Simulation summary

Formula; Space group; System; Method; Remark; Result
CrHfP; Pnma; -; HSE06; -; calculated band gap 0.00 eV
Pb2SeTe; Pmmn; neutral Pb-on-Te antisite defect, 32-atom simulation cell; AM05; doubtful; "net spin moment of the cell 0.250 μB; largest spin moment on one atom 0.045 μB"